{"compound": "Cu2NiSiS4", "space_group": "Fmm2", "method": "r2SCAN meta-GGA", "elastic constant C11 [GPa]": 145, "elastic constant C12 [GPa]": 41.0, "elastic constant C13 [GPa]": 68.1, "elastic constant C22 [GPa]": 169, "elastic constant C23 [GPa]": 68.7, "elastic constant C33 [GPa]": 119}